Computed values

Within MS-B86bl, the (10-10) face of Y2ZrRh3 (space group P-3m1) (16.3 Å thick film) is found to have a calculated bandgap of 0.00 eV.
Within vdW-DF2, Re substituting for Si in BaSi2 (space group P4332) (1 in 16) (remark: doubtful: the moment doesn't fit the electron count, so bands are partly filled on this k-mesh) is found to have a net μ_spin per cell of 0.658 μB and a maximum site-projected spin moment of 0.195 μB.
Within MACE-MPA-0 (machine-learned potential), Zn-site Al (Al_Zn) (site 1 of 2) in MgCd4Zn2Te7 (space group Imm2) (substitution level 1/4) is found to have a substitutional energy of 0.66 eV.
Within r²SCAN, Hf-site W (W_Hf) (site 1 of 2) in MgHf4Se8 (space group R-3m) (substitution level 1/8) is found to have an electronic DOS in a window of about ±0.4 eV centered on the Fermi energy of 0.308 states/eV per atom.
PdHg (space group P2_13) was studied in r2SCAN+D3(BJ)-ATM+SOC (remark: doubtful: it includes the strain energy of another functional's geometry), where its ΔH_f equals -0.20 eV per atom. In the lab, PdHg (P4/mmm) shows a formation enthalpy of -11.3 kcal/mol.
The (100) face of Cu3SbTe4 (space group I-42m) (6.0 Å thick film) was studied in HSE06, where its electronic DOS in a window of about ±0.2 eV centered on the Fermi energy equals 0.335 states/eV per atom.
MgGa2SiN4 (space group I-42m) was studied in HSE06, where its calculated largest energy gap near the Fermi level equals 4.205 eV and its calculated energy of the lowest unoccupied state relative to the highest occupied state equals 4.205 eV.
The (110) face of TiVO4 (space group I4_1md) (11.4 Å thick film) was studied in HSE06, where its ionization potential (IP) equals 6.51 eV.
Within GGA-PBEsol, a (110) film of LaY4Au5 (about 10 Å thick, with Cu for the outermost Au) is found to have a vacuum work function of 3.13 eV.
Within GGA-PBEsol, Al-site Cd (Cd_Al) in Ti6AlAs2 (space group P-62m) (25% Cd doping) is found to have an electronic DOS in a window of about ±0.4 eV centered on the Fermi energy of 0.719 states/eV per atom.
CuIn2AsS2 (space group I-4m2) was studied in MACE-MPA-0+D3(BJ) (machine-learned potential), where its isotropic shear modulus μ (Hill approximation) equals 21.22 GPa, its Young's modulus (Voigt–Reuss–Hill average) equals 57.48 GPa, its C11 equals 101.9 GPa, its C12 equals 41.95 GPa, its C13 equals 56.72 GPa and its C33 equals 77.66 GPa.
LiZn2GaSe4 (space group I-42m) was studied in PBEsol+U, where its harmonic average of the effective mass of holes over crystal directions equals 0.378 m0.
Within PET-OMat-S (machine-learned potential), Te-site As (As_Te) (site 5 of 5) in ordered GeSb2Se1.5Te2.5 (space group Cm) (substitution level 1/15) (remark: doubtful: it includes the strain energy of another functional's geometry) is found to have a substitutional energy of 0.27 eV.
The (100) face of ZrNb2C2 (space group Immm) (6.4 Å thick film) was studied in HSE06 (remark: doubtful: it includes the strain energy of another functional's geometry), where its surface energy σ equals 3.34 J m-2.
Within r²SCAN, FeRhNi2 (space group P4/mmm) is found to have an electronic DOS in a window of about ±0.4 eV centered on the Fermi energy of 0.611 states/eV per atom, a spin polarization ratio near the Fermi energy of -31.66 % and a maximum site-projected spin moment of 3.280 μB.
The (110) face of ZrPtZn2 (space group F-43m) (6.7 Å thick film) was studied in GGA-PBEsol, where its vacuum work function equals 4.12 eV.
A neutral Cu-on-In antisite in CuInAl4O8 (space group F-43m) (56-atom cell) was studied in SCAN+rVV10, where its calculated energy of the lowest unoccupied state relative to the highest occupied state equals 0.000 eV.
Within GGA-PBEsol, a neutral Co vacancy (V_Co) (14-fold site) in Fe3Co4 (space group I4/mmm) (35-atom supercell, Fe-rich conditions) is found to have an E_f of 1.56 eV.
Ta3W4 (space group I4/mmm) was studied in GGA-PBEsol, where its electronic DOS in a window of about ±0.4 eV centered on the Fermi energy equals 0.589 states/eV per atom.
A slab model of the (110) surface of TiRu (around 9 angstroms thick, outermost titanium swapped out for iron) was studied in r2SCAN+rVV10, where its electronic DOS in a window of about ±0.2 eV centered on the Fermi energy equals 0.586 states/eV per atom, its spin polarization ratio near the Fermi energy equals -21.18 % and its maximum site-projected spin moment equals 3.301 μB.
A neutral Sn-on-Pt antisite defect (Sn_Pt) (site 1 of 2) in a sheet of SnPt3S8 (36-atom supercell) was studied in r²SCAN, where its ionization potential (IP) equals 6.55 eV.
Ta2W3C5 (space group Amm2) was studied in v2-sregTM, where its electronic DOS in a window of about ±0.4 eV centered on the Fermi energy equals 0.503 states/eV per atom.
Within r2SCAN+rVV10, As2Se3 (space group C2/m) is found to have a calculated largest energy gap near the Fermi level of 0.775 eV and a calculated energy of the lowest unoccupied state relative to the highest occupied state of 0.775 eV. Measurements on As2Se3 (amorphous) find an optical gap of 1.76 eV (Tauc plot).
Within vdW-DF3-opt2, the (10-10) face of CdZn2S2Se (space group P6_3mc) (6.8 Å thick film) is found to have a calculated bandgap of 1.66 eV.